F on the Se site in zirconium triselenide (P21/m) (site 2e at 0.74 0.25 0.45) was studied in r2SCAN+rVV10 with HSE06 band edges (remark: further charges may be stable), where its transition level above valence band (+1/0) equals 1.00 eV and its transition level below conduction band (+1/0) equals 0.04 eV.
Interstitial Sr in K2SrP4O12 (I-4) was studied in HSE06 hybrid DFT (remark: further charges may be stable), where its transition level above valence band (+2/+1) equals 5.94 eV and its transition level below conduction band (+2/+1) equals 1.71 eV.
Within HSE06 hybrid DFT, Te on the Bi site in Y3Au3Bi4 (I-43d) is found to have a transition level above valence band (+1/0) of 0.74 eV and a transition level below conduction band (+1/0) of 0.00 eV.
Within r2SCAN+rVV10 with HSE06 band edges, Fe on the Nb site in KCu2NbSe4 (Ama2) is found to have a transition level above valence band (+1/0) of 0.34 eV, a transition level below conduction band (+1/0) of 1.87 eV, a transition level above valence band (0/-1) of 0.90 eV, a transition level below conduction band (0/-1) of 1.31 eV, a transition level above valence band (-1/-2) of 1.43 eV and a transition level below conduction band (-1/-2) of 0.79 eV.
Pr vacancy in Pr4Ga2O9 (P21/c) (site 4e at 0.17 0.62 0.57) was studied in r2SCAN with HSE06 band edges (remark: further charges may be stable; 4f levels left out), where its transition level above valence band (+2/+1) equals 1.16 eV, its transition level below conduction band (+2/+1) equals 4.00 eV, its transition level above valence band (+1/0) equals 1.36 eV, its transition level below conduction band (+1/0) equals 3.80 eV, its transition level above valence band (0/-1) equals 1.77 eV and its transition level below conduction band (0/-1) equals 3.39 eV.
Within r2SCAN with HSE06 band edges, Pb on the Bi site in bismuth pyrotitanate (C2/m) is found to have a transition level above valence band (+1/-1) of 1.04 eV and a transition level below conduction band (+1/-1) of 2.82 eV.
Si on the As site in zircon-type holmium orthoarsenate was studied in r2SCAN with HSE06 band edges (remark: further charges may be stable; 4f levels left out), where its transition level above valence band (0/-1) equals 1.83 eV and its transition level below conduction band (0/-1) equals 4.24 eV.
Within DD-RSH-CAM, Cl on O's site in PbAs2O6 (P-31m) (remark: further charges may be stable) is found to have a transition level above valence band (+1/-1) of 3.52 eV and a transition level below conduction band (+1/-1) of 1.43 eV.
Al on Si's site next to Al on Si's site in diamond cubic Si (Fd-3m) was studied in r2SCAN meta-GGA, where its transition level above valence band (0/-1) equals 0.24 eV and its transition level above valence band (-1/-2) equals 0.83 eV.
H in an interstitial position in TiSn7O16 (Immm) was studied in DD-RSH-CAM (remark: further charges may be stable), where its transition level above valence band (+1/0) equals 3.77 eV and its transition level below conduction band (+1/0) equals 0.81 eV.
Within r2SCAN with HSE06 band edges, Al on the Zn site in Cu2ZnSiTe3S (Cm) is found to have a transition level above valence band (+1/0) of 1.08 eV and a transition level below conduction band (+1/0) of 0.02 eV.
The complex formed by a Ge vacancy and Si on the Ge site in α-quartz germanium oxide was studied in PBE0 (remark: Si_Ge–v_Ge(0) has rearranged away from the named sites; the host may rearrange around Si_Ge–v_Ge(0); the host may rearrange around Si_Ge–v_Ge(-2); Si_Ge–v_Ge can rearrange into a lower defect), where its transition level above valence band (0/-2) equals 4.16 eV.
Interstitial Cd in HgCd3Te4 (P-4m2) was studied in HSE06 hybrid DFT, where its transition level above valence band (+2/+1) equals 1.09 eV, its transition level below conduction band (+2/+1) equals 0.03 eV, its transition level above valence band (+1/0) equals 1.11 eV and its transition level below conduction band (+1/0) equals 0.00 eV.
Within HSE06 hybrid DFT, Cl on the O site in RbBe2P3O10 (C2/c) (site 8f at 0.17 0.07 0.86) is found to have a transition level above valence band (+1/-1) of 4.79 eV and a transition level below conduction band (+1/-1) of 2.81 eV.
Eu on the Tm site in thulium oxyiodide (P4/nmm) was studied in HSE06 hybrid DFT (remark: 4f levels left out), where its transition level above valence band (0/-1) equals 2.00 eV and its transition level below conduction band (0/-1) equals 2.28 eV.
Sb on Mg's site in Mg4Sb2O9 (P-3c1) (site 4d at 1/3 2/3 0.02) was studied in DD-RSH-CAM, where its transition level above valence band (+3/+1) equals 4.24 eV and its transition level below conduction band (+3/+1) equals 2.41 eV.
Within HSE06 hybrid DFT, F on the S site in KNdS2 (R-3m) (remark: 4f levels left out) is found to have a transition level above valence band (+1/0) of 3.07 eV and a transition level below conduction band (+1/0) of 0.06 eV.
Within r2SCAN meta-GGA, the complex formed by Sr on the Zr site and Ca on the Zr site in monoclinic zirconium oxide (P21/c) (remark: the host may rearrange around Ca_Zr–Sr_Zr(0); the host may rearrange around Ca_Zr–Sr_Zr(-2)) is found to have a transition level above valence band (0/-2) of 0.63 eV.
Li on Mg's site in MgZnSn2As4 (I-4) was studied in r2SCAN+rVV10 with HSE06 band edges, where its transition level above valence band (0/-1) equals 0.02 eV and its transition level below conduction band (0/-1) equals 0.95 eV.
A Sb antisite on the S site in La3SbS6 (Cmc21) (site 8b at 0.16 0.24 0.78) was studied in HSE06 hybrid DFT (remark: further charges may be stable), where its transition level above valence band (+3/+1) equals 0.46 eV, its transition level below conduction band (+3/+1) equals 1.53 eV, its transition level above valence band (+1/-1) equals 1.16 eV and its transition level below conduction band (+1/-1) equals 0.82 eV.
Within HSE06 hybrid DFT, C on Al's site next to Ge on Al's site in alpha-Al2O3 (R-3c) is found to have a transition level above valence band (+2/+1) of 4.41 eV, a transition level below conduction band (+2/+1) of 3.70 eV, a transition level above valence band (+1/0) of 4.74 eV and a transition level below conduction band (+1/0) of 3.36 eV.
Ge on S's site in Ag2BeGeS4 (I-4) was studied in r2SCAN with HSE06 band edges, where its transition level above valence band (+2/+1) equals 0.39 eV, its transition level below conduction band (+2/+1) equals 2.27 eV, its transition level above valence band (+1/0) equals 0.97 eV, its transition level below conduction band (+1/0) equals 1.69 eV, its transition level above valence band (0/-1) equals 1.68 eV and its transition level below conduction band (0/-1) equals 0.98 eV.
Sr on Ag's site in AgAlTeSe (I212121) was studied in HSE06 hybrid DFT, where its transition level above valence band (+1/0) equals 2.04 eV and its transition level below conduction band (+1/0) equals 0.03 eV.
Within DD-RSH-CAM, a S vacancy in Sr2YAg5S6 (C2/m) (site 4i at 0.16 0 0.11) is found to have a transition level above valence band (+2/0) of 0.92 eV, a transition level below conduction band (+2/0) of 1.83 eV, a transition level above valence band (0/-1) of 2.63 eV and a transition level below conduction band (0/-1) of 0.13 eV.